Calculated properties

Calculations on Nb_{Al} in α-Al₂O₃ (charge +1, spin 1/2, about C1 symmetry, nucleus: Al with 6 O at 1.82 to 2.01 Å, 2.87 Å from the atom with the most spin) with DD-PBE0 on HSE06 geometries yield an aluminum-27 nuclear quadrupole coupling eQV_zz/h of -2.64 MHz and an integrated spin magnetization in the atom's Voronoi volume of 0.004 electrons.

With r²SCAN, we obtain for Mn at the Σ11 (332)[1-10] symmetric tilt grain boundary in bcc Mo (substituting for Mo 0.7 Å from the boundary plane, one solute atom per 0.93 nm²) (remark: this method missed its lab check) a segregation energy ΔE_seg from a bulk Mo substitutional site (negative if bound) of -0.51 eV.

Calculations on the S_{O}–Hf_{Si} complex in low quartz (SiO₂) (charge +1, spin 1/2, about C1 symmetry, nucleus: O with 1 Si at 1.61 Å and 1 Hf at 1.93 Å, 2.81 Å from the atom with the most spin) with HSE06 yield a smallest-magnitude principal value of the ¹⁷O hyperfine tensor of -9.86 MHz, a ¹⁷O A-tensor eigenvalue of intermediate magnitude of -10.0 MHz, a ¹⁷O HFC principal value Aii (greatest in magnitude) of -26.2 MHz and a core correction A1c to the ¹⁷O Fermi-contact hyperfine coupling of 4.19 MHz.

With LDA, we obtain for polar orthorhombic (Pca21) Hf0.5Zr0.5O2 with Ca on 6.25% of the cation sites and Ta on 12.5% of the cation sites (stress-free, one quasi-random Hf13Zr13Ta4Ca2O64 cell) (remark: not checked against measurements) a computed energy gap (counting any defect levels) of 3.46 eV.

With HSE06+rVV10 on r²SCAN+rVV10 geometries, we obtain for one Zr atom on free-standing pristine monolayer InSe (remark: not checked against measurements; may not be converged; a trap on the path costs more to leave; the highest hop lies on one face, not in the crossing; this method shows no barrier at that structure) an energy barrier for passing through the monolayer from the landing site of -0.05 eV.

With RPBE//r²SCAN+rVV10, we obtain for the reaction Fe(en)* + 2 Cl* → Fe vacancy + FeCl2(en)(g) (en = ethylenediamine) at a top Fe atom (originally bonded to 5 Cl) on FeCl₂(101̄4) surface (1.50 nm² slab cell) (remark: not checked against measurements; includes a rearrangement of the surface; its electronic state is in doubt; the vacancy's form may be peculiar to r2SCAN+rVV10) a desorption energy of the volatile etch product of -0.52 eV.

Calculations on a freestanding 1.16 nm (101) film of Al₃Hf in I4/mmm (D0₂₂ structure, 13 atomic layers, Al-terminated on both faces with the cut 0.90 Å above the next Al layer, 300 K, current along [010]) with PBEsol on rescaled r²SCAN geometries (remark: not checked against measurements; partly reconstructed from the ideal cut) yield a G_ball/W of 5.64 G₀/nm, an area-normalized ballistic conductance of 0.375 ×10¹⁵ S/m², an area-normalized ballistic conductance relative to bulk of 0.721 and an electrical conductivity normalized to the bulk value for the same constant relaxation time of 0.603.

With r²SCAN on HSE06 geometries, we obtain for the Nb_{Hf}–N_{O} complex in monoclinic HfO₂ in P2₁/c (charge +1, spin 1/2, on the O site with 3 Hf at a mean 2.08 Å, about C1 symmetry, nucleus: O with 3 Hf at 2.04 to 2.13 Å, 2.79 Å from the atom with the most spin) (remark: this charge is never the stable one; the sign means little, as η is near 1) an eQV_zz/h at the ¹⁷O nucleus of 0.62 MHz.

Calculations on P diffusion along the [11̄00] symmetric tilt boundary with a (112̄3) boundary plane in hcp Ru with PBEsol (remark: the same calculation in r2SCAN missed its lab check) yield an Em(P_Ru–V_Ru) along [11̄00] of 1.51 eV, an Em(P_Ru–V_Ru) along [112̄2̄] of 1.71 eV, a barrier to phosphorus migration by an interstitial or interstitialcy mechanism along [11̄00] of 0.98 eV and a barrier to phosphorus migration by an interstitial or interstitialcy mechanism along [112̄2̄] of 1.96 eV.

With LDA, we obtain for a parallel bilayer of GaSe-type InS midway between AbbA BccB and AbbA CaaC stacking (sites lettered from the bottom, anions in capitals) (remark: not checked against measurements) a relative energy with respect to AbbA BccB stacking of 20.59 meV per unit cell and an interlayer gap Δz between the interfacial atomic planes of 2.955 Å.

Calculations on vapor-phase SiHCl insertion into a bond of Pt(CH₃)₂(CO)₂ producing Pt(SiHClCH₃)(CH₃)(CO)₂ with PW6B95-D3(BJ)//ωB97X-D3(BJ) (remark: the same calculation in ωB97M-V missed its lab check on transition metals' reaction enthalpies) yield an enthalpy of reaction at 298 K of -290.0 kJ mol⁻¹.

With harmonic transition-state theory on r²SCAN+rVV10//rev-vdW-DF2, we obtain for the formation of NH₂* and OH* from NH₃* and O* on the silicon-terminated HfSi(210) surface (indexed with b < c < a) (remark: the same calculation in rev-vdW-DF2 missed its lab check on barriers) a 200 °C forward rate constant per site at unit coverages, log10(k/s⁻¹) of -2.7, a 300 °C forward rate constant per site at unit coverages, log10(k/s⁻¹) of -0.2, a 400 °C forward rate constant per site at unit coverages, log10(k/s⁻¹) of 1.6 and a 300 °C reverse rate constant per site at unit coverages, log10(k/s⁻¹) of 8.7.

Calculations on Al/Ta co-substituted Pca2₁ ZrO₂ (Al on 6.25% of cation sites, Ta on 6.25% of cation sites) (in-plane cell vectors of the polar phase's (001) plane scaled by 0% biaxial strain, own orientation of lowest energy, one special quasi-random Zr₂₈Al₂Ta₂O₆₄ cell) with r²SCAN (remark: not checked against measurements) yield a pseudocubic lattice parameter, shortest axis of 5.030 Å, an intermediate pseudocubic lattice constant of 5.071 Å and a longest pseudocubic axis of 5.295 Å.

Calculations on Au dissolved interstitially in amorphous silicon nitride SiN:H with 20% H (for q = 0, averaged over cells with only the lowest-energy site of each counted) with r²SCAN (remark: not checked against measurements; the glass is a bond-switching model; the guest binds to a flaw of the glass in some cells) yield a dissolution energy relative to bulk Au of 2.07 eV and an incorporation energy relative to an isolated Au atom of -1.36 eV.

With LAK on r²SCAN geometries, we obtain for an In atom (bonded to 6 O and 1 H; to 6 O without the defect; 2.09 Å from the defect) at an O vacancy with one H 4.1 Å away (charge -1; as H on metal; the missing O was bonded to 1 In and 3 Zn; the metals nearest to the vacant site are In at 1.4 Å, Zn at 1.8 Å, Zn at 2.1 Å, Zn at 2.7 Å and Zn at 3.3 Å) in amorphous In-Zn oxide (In:Zn = 1:3) (remark: such values missed their lab check, which had only other elements; a learned potential made the glass; it may ionize in a larger cell; metals trap two of the electrons, and in HSE06 such forms are almost never as stable as charge +1) a quadrupole coupling constant C_Q of ¹¹⁵In of 110 MHz.

With HSE06 on r²SCAN geometries, we obtain for a Ga atom (neighbours O at 1.82, 1.86 and 1.88 Å; H at 1.55 Å; nearest metal Ga at 3.14 Å; 1.55 Å from the defect) at an O vacancy holding one H (charge +1; as H on metal; the missing O was bonded to 3 Ga; nearest metals Ga at 1.8 Å, Ga at 2.3 Å, Ga at 3.1 Å, Zn at 3.1 Å and Ga at 3.5 Å) in amorphous Ga-Zn oxide (Ga:Zn = 5:1) (remark: such values missed their lab check; a learned potential made the glass) a ⁷¹Ga quadrupolar coupling constant C_Q of -25.0 MHz and an asymmetry parameter η of the electric field gradient tensor of 0.19.

Calculations on Be on B's site next to interstitial H in BN in F-43m (charge 0, Cs symmetry) with HSE06 at r²SCAN's lattice yield a length of the defect's H-N bond of 1.016 Å, a H···A distance (A = nearest acceptor faced by the defect H, here N) of 1.716 Å and a length of the defect's Be-H bond of 1.404 Å.

Calculations on the reaction MoBr4* → MoBr3* + Br* on Si-terminated Mo3Si(110) precovered with 8.9 Si per nm² (1.35 nm² cell) with r²SCAN+rVV10//rev-vdW-DF2 (remark: the same calculation in rev-vdW-DF2 missed its lab check on clean surfaces' barriers; an adsorbed state may be short-lived; the saddle has no imaginary mode on a rigid slab) yield an activation energy from the adsorbed reactant of 0.03 eV.

With r²SCAN, we obtain for the Sr_{La}–Mg_{Al} complex in rhombohedral perovskite LaAlO₃ (charge state 0) (remark: such values missed their lab check) an O 1s XPS binding energy shift from the pristine host (initial-state approximation, one atom 1.6 Å away from the defect center) of -0.30 eV, an O 1s XPS binding energy shift from the pristine host (initial-state approximation, one atom 1.8 Å away from the defect center) of -0.34 eV, an O 1s XPS binding energy shift from the pristine host (initial-state approximation, one atom 1.9 Å away from the defect center) of 3.20 eV, an initial-state O 1s core-level shift (CLS, binding-energy scale) from the perfect lattice for one atom in the shell 3.1 Å from the defect center, ranked 3rd of the shell's 3 site classes by decreasing value of -0.28 eV, an initial-state ΔEB(O 1s) w.r.t. perfect crystal (one atom at r = 3.1 Å from defect center, 2nd highest value of 3 site types at this r) of -0.15 eV and an initial-state ΔEB(O 1s), defective minus perfect crystal, for a single atom 3.1 Å from the defect centre (highest signed value of 3 site types there) of -0.09 eV.

With HSE06 on r²SCAN geometries, we obtain for a Ga atom (bonded to 4 O at 1.80 to 1.90 Å) (the lower in coupling of 2 such) in amorphous In-Ga-Zn oxide (In:Ga:Zn = 1:4:1) (defect-free, quenched sample 8) (remark: such values missed their lab check; a learned potential made the glass) a ⁷¹Ga quadrupolar coupling constant C_Q of -20.1 MHz.

Calculations on the (V_O + F) complex near the interface of Al-doped HfO₂/SiO₂ on Si(001) (0.5 Å into the amorphous SiO2 from interface 2, the first interface of SiO2 with HfO2) with TASK (remark: one site in one model; the passivant doesn't stay bonded at the defect; includes a wider rearrangement of the stack; the same calculation in HSE06 missed its lab check) yield a Fermi energy relative to the Si VBM at which charge states +1 and -1 are equally stable of 0.13 eV.

Calculations on the aqueous cleavage of the Si-Ge bond of Si(OH)-Ge at a corner of a ten-atom cage cut from silicon and capped with H, as on a (111) face, with Si elsewhere (a cluster model of SiGe) by HF2⁻ (with 3 extra explicit water molecules and 1 M etchant, via an associative route) with ωB97M-V/SMD//B3LYP-D4 (remark: this method missed its lab check; rough, as its top isn't a saddle; ωB97M-V's barriers for Ge and SiGe are far above those from measured etch rates) yield a contribution of the gas-phase electronic energy to Δ‡G at T = 25 °C of -110.6 kJ mol⁻¹, a solvation part of ΔG_act (continuum model, T = 25 °C) of 100.7 kJ mol⁻¹, a ZPE part of the Gibbs barrier (25 °C) of 5.4 kJ mol⁻¹, a thermal enthalpy contribution to the Gibbs free energy of activation at 25 °C of 1.0 kJ mol⁻¹ and an entropic component of the activation free energy (−TΔS, 25 °C) of 54.0 kJ mol⁻¹.

Calculations on the Cl_{C}–C_{Si} complex in 4H-SiC (on the hexagonal site of C and the quasi-cubic site of Si, magnetic moment 1 μB at charge +2 and 0 μB at charge +1, metastable configuration at charge +2) with DD-r²SCAN (remark: such values missed their lab check) yield an Eem^vert (e⁻ capture, initial q = +2) of 0.83 eV, a vertical defect-to-conduction-band transition energy, initial charge +1 of 2.07 eV, an Eem for hole capture at q = +1 (vertical, if radiative) of 1.43 eV and a vertical valence-band-to-defect transition energy, initial charge +2 of 2.67 eV.

With HSE06, we obtain for an H interstitial near the Al₂SiO₅/GaN(0001) interface (Al₂SiO₅ on N-face GaN(0001̄), interface 2, 0.3 Å deep in the GaN, 1 N neighbours for q = +1, 1 Si for q = -1) (remark: one site in one model) a total spin magnetisation in charge state -1 of 0.00 μ_B, a shortest bond distance from the H atom, to a neighbouring Si, charge state -1 of 1.422 Å and an IAO charge on the hydrogen atom (q = -1) of -0.20 e.